First-principles data

Ag4Sn4Y3 (C2/m) by DFT-r2SCAN → r2SCAN resistivity of a square wire of width 8 nm at 300 K 37.1 micro-ohm cm
AlCTa2 MAX phase (P6_3/mmc) by DFT-r2SCAN → r2SCAN resistivity of a square wire of width 8 nm at 300 K 18.1 micro-ohm cm
Hf5ScSi4 (Amm2) by DFT-r2SCAN → r2SCAN resistivity of a square wire of width 8 nm at 300 K 56.3 micro-ohm cm
LaSi4Sr (I-4m2) by DFT-r2SCAN → r2SCAN resistivity of a square wire of width 8 nm at 300 K 36.4 micro-ohm cm
C3Nb2Zr (P-3m1) by DFT-r2SCAN → r2SCAN resistivity of a square wire of width 8 nm at 300 K 41.5 micro-ohm cm
MgPd2 (Pnma) by DFT-r2SCAN → r2SCAN resistivity of a square wire of width 8 nm at 300 K 14.7 micro-ohm cm
InZr3N2 (P63/mmc) by DFT-r2SCAN → r2SCAN resistivity of a square wire of width 8 nm at 300 K 114.1 micro-ohm cm
TiMoB (Cmcm) by DFT-r2SCAN → r2SCAN resistivity of a square wire of width 8 nm at 300 K 14.7 micro-ohm cm